DFT results

At the DFT-r2SCAN level, a neutral vacant Sc site (next to 2 Sc, 2 Si and 10 Zn) in Sc₂Zn₃Si (scandium zinc silicide) in Fmmm (36-atom simulation cell) shows an electronic DOS in a window of about ±0.4 eV centered on the Fermi energy of 0.496 states/eV per atom.
At the DFT-PBEsol level, Zr₆Ru₂PtSi₆ (zirconium ruthenium platinum silicide) in Immm shows an electronic DOS in a window of about ±0.4 eV centered on the Fermi energy of 0.598 states/eV per atom and a mixing enthalpy with respect to Immm Zr₂RuSi₂ and Immm Zr₂PtSi₂ of 4.179 meV atom⁻¹.
At the r2SCAN+SOC level, a Se substitutional on Te (site 2 of 5) in La₄SbTe₇ in P4̄m2 (site fraction 1/14) (remark: doubtful) shows an electronic DOS in a window of about ±0.4 eV centered on the Fermi energy of 0.174 states/eV per atom.
At the BEEF-vdW level, TaNb₃Cr₈ intermetallic in P4̄m2 shows an electronic DOS in a window of about ±0.4 eV centered on the Fermi energy of 1.131 states/eV per atom.
According to DFT-PBEsol, YGa₃ intermetallic in R3̄m has an electronic DOS in a window of about ±0.4 eV centered on the Fermi energy of 0.348 states/eV per atom.
According to HSE12, a neutral vacant Sb site in La₂Sb (lanthanum antimonide) in P4/nmm (24-atom simulation cell) has an electronic DOS in a window of about ±0.4 eV centered on the Fermi energy of 0.813 states/eV per atom.
At the rMS-RPBEl level, CaAu₂GaGe (calcium gold gallium germanide) in P4/nmm shows an electronic DOS in a window of about ±0.4 eV centered on the Fermi energy of 0.398 states/eV per atom.
According to DFT-r2SCAN, a neutral Al-on-Mg antisite (14-fold site) in Mg3Sc4Al in P4/mmm (32-atom cell) has an electronic DOS in a window of about ±0.4 eV centered on the Fermi energy of 0.791 states/eV per atom.
At the DFT (LDA) level, Ni₄Sc₃Ge₂Si₂ in Immm shows an electronic DOS in a window of about ±0.4 eV centered on the Fermi energy of 0.544 states/eV per atom.
At the optB88-vdW level, Pd₈GaGe₂ (palladium gallium germanide) in Immm shows an electronic DOS in a window of about ±0.4 eV centered on the Fermi energy of 0.356 states/eV per atom.
According to LAK, ZrNi₂Si₂ (zirconium nickel silicide) in Fmmm has an electronic DOS in a window of about ±0.4 eV centered on the Fermi energy of 0.582 states/eV per atom.
At the vdW-DF-cx level, Sc₄Ir₇Ge₆ (scandium iridium germanide) in Im3̄m shows an electronic DOS in a window of about ±0.4 eV centered on the Fermi energy of 0.399 states/eV per atom.
At the DFT-PBEsol level, ZnSr₂GeN in P1̄ shows an electronic DOS in a window of about ±0.4 eV centered on the Fermi energy of 0.519 states/eV per atom.
At the SOGGA level, CaPdPtGe₂ (calcium palladium platinum germanide) in I4̄m2 shows an electronic DOS in a window of about ±0.4 eV centered on the Fermi energy of 0.504 states/eV per atom.
According to SOGGA, a neutral B interstitial in Mg₂PtPd₃ intermetallic in Cmmm (36-atom simulation cell) has an electronic DOS in a window of about ±0.4 eV centered on the Fermi energy of 0.458 states/eV per atom.
At the HSEsol level, a Se substitutional on P (next to 2 Al and 2 In) in Al₂In₄N₃P₃ in Cm (site fraction 1/9) shows an electronic DOS in a window of about ±0.4 eV centered on the Fermi energy of 0.059 states/eV per atom.
According to PBEsol+SOC, a Ti substitutional on Hf in HfPd₃ intermetallic in Pm3̄m (site fraction 1/8) (remark: doubtful: the average over energy may be far from the value at the Fermi level itself, and can even change the other way) has an electronic DOS in a window of about ±0.4 eV centered on the Fermi energy of 0.381 states/eV per atom.
At the DFT-PBEsol level, a Na substitutional on Cu in B2 CuPd (site fraction 1/16) (remark: doubtful: the average over energy may be far from the value at the Fermi level itself, and can even change the other way) shows an electronic DOS in a window of about ±0.4 eV centered on the Fermi energy of 1.060 states/eV per atom.
At the DFT-PBEsol level, La₂Pd₄BiSb₃ (lanthanum palladium bismuth antimonide) in P4̄m2 shows an electronic DOS in a window of about ±0.4 eV centered on the Fermi energy of 0.428 states/eV per atom.
According to DFT-HSE06, a Lu substitutional on Y (next to 12 Si) in Y₂RhSi₃ (yttrium rhodium silicide) in P6₃/mmc (site fraction 1/8) has an electronic DOS in a window of about ±0.4 eV centered on the Fermi energy of 0.243 states/eV per atom.
According to HSE03, a neutral W vacancy in Ta4WRu3 in I4/mmm (32-atom cell) has an electronic DOS in a window of about ±0.4 eV centered on the Fermi energy of 0.563 states/eV per atom.
According to DFT-PBEsol, a Sc substitutional on Ta in TaW₃ intermetallic in P4/mmm (site fraction 1/8) has an electronic DOS in a window of about ±0.4 eV centered on the Fermi energy of 0.474 states/eV per atom.
At the DFT-PBEsol level, Ti substituting for Hf in Hf2Cr3Ir in P63/mmc (8.33% Ti) shows an electronic DOS in a window of about ±0.4 eV centered on the Fermi energy of 0.940 states/eV per atom.
At the MS0 level, Ta₇MoSi₄ (tantalum molybdenum silicide) in Imma (widely separated impurity pair) shows an electronic DOS in a window of about ±0.4 eV centered on the Fermi energy of 0.606 states/eV per atom.
According to DFT-r2SCAN, HfIr₆Ga₅ intermetallic in Immm has an electronic DOS in a window of about ±0.4 eV centered on the Fermi energy of 0.273 states/eV per atom.
According to r2SCAN+SOC, a neutral Ag-on-Pd antisite defect (site 1 of 4) in Pd₈AgZn₂ intermetallic in C2/m (33-atom simulation cell) has an electronic DOS in a window of about ±0.4 eV centered on the Fermi energy of 0.658 states/eV per atom.
According to r2SCAN+rVV10, an Au substitutional on Pt (next to 5 Ag and 3 Pt) in Sr₂Pt₅Ag₅ intermetallic in Pmmm (site fraction 1/10) has an electronic DOS in a window of about ±0.4 eV centered on the Fermi energy of 0.337 states/eV per atom.
At the DFT-PBEsol level, HfTiNbSi₆ (hafnium titanium niobium silicide) in Cm shows an electronic DOS in a window of about ±0.4 eV centered on the Fermi energy of 0.597 states/eV per atom.
According to r2SCAN+SOC, a neutral C interstitial in Ti₆AuAs₂ (titanium gold arsenide) in P31m (27-atom simulation cell) has an electronic DOS in a window of about ±0.4 eV centered on the Fermi energy of 0.667 states/eV per atom.
According to DFT-HSE06, a neutral Cu-on-Au antisite in AgCu4AuSn2 in Amm2 (32-atom cell) has an electronic DOS in a window of about ±0.4 eV centered on the Fermi energy of 0.215 states/eV per atom.
At the r2SCAN+D3(BJ) level, Hf₂O (hafnium oxide) in Pnnm shows an electronic DOS in a window of about ±0.4 eV centered on the Fermi energy of 0.319 states/eV per atom.
At the WC level, As substituting for Al in AlB2 in P6/mmm (1 in 18) shows an electronic DOS in a window of about ±0.4 eV centered on the Fermi energy of 0.115 states/eV per atom.